1. trigonal Sn2TlTe3 [P-3m1]: r²SCAN+rVV10 plasma frequency along the a axis 3.36 eV, unscreened plasma frequency along b 3.36 eV, plasma energy along the c direction 3.69 eV, largest principal plasma frequency 3.69 eV
2. orthorhombic Y5Sb4Te [Immm]: r²SCAN+rVV10 plasma frequency along the a axis 3.04 eV, unscreened plasma frequency along b 3.36 eV, plasma energy along the c direction 2.84 eV, largest principal plasma frequency 3.36 eV
3. CaBi3O7 [Pnma]: r2SCAN meta-GGA plasma frequency along the a axis 0.26 eV, unscreened plasma frequency along b 2.22 eV, plasma energy along the c direction 1.37 eV
4. tetragonal NbTi2O6 [P42/mnm]: r²SCAN+rVV10 plasma frequency along the a axis 2.54 eV, unscreened plasma frequency along b 2.54 eV, plasma energy along the c direction 2.81 eV, largest principal plasma frequency 2.81 eV
5. PdPb2 [I4/mcm]: r²SCAN+rVV10 plasma frequency along the a axis 5.80 eV, unscreened plasma frequency along b 5.80 eV, plasma energy along the c direction 5.49 eV, largest principal plasma frequency 5.80 eV
6. AuNb2Se6 [C2/m]: r²SCAN+rVV10 plasma frequency along the a axis 0.90 eV, unscreened plasma frequency along b 3.46 eV, plasma energy along the c direction 0.96 eV, largest principal plasma frequency 3.46 eV
7. tetragonal Rh2CsAs2 [I4/mmm]: r²SCAN+rVV10 plasma frequency along the a axis 3.95 eV, unscreened plasma frequency along b 3.95 eV, plasma energy along the c direction 1.45 eV, largest principal plasma frequency 3.95 eV
8. hexagonal ZnAuBa [P63/mmc]: r2SCAN meta-GGA plasma frequency along the a axis 4.97 eV, unscreened plasma frequency along b 4.97 eV, plasma energy along the c direction 4.45 eV
9. La2TeI2 [R-3m]: r2SCAN meta-GGA plasma frequency along the a axis 3.36 eV, unscreened plasma frequency along b 3.36 eV, plasma energy along the c direction 0.27 eV, average in-plane plasma frequency (r2SCAN) 3.36 eV
10. Y2BiSe [R-3m]: r²SCAN+rVV10 plasma frequency along the a axis 4.06 eV, unscreened plasma frequency along b 4.06 eV, plasma energy along the c direction 3.65 eV, largest principal plasma frequency 4.06 eV
11. hexagonal AlNb4C2 [P63/mmc]: r2SCAN meta-GGA plasma frequency along the a axis 4.26 eV, unscreened plasma frequency along b 4.26 eV, plasma energy along the c direction 1.25 eV
12. tetragonal ZnCo2Zr2 [P4/mbm]: r²SCAN+rVV10 plasma frequency along the a axis 2.35 eV, unscreened plasma frequency along b 2.35 eV, plasma energy along the c direction 3.07 eV, largest principal plasma frequency 3.07 eV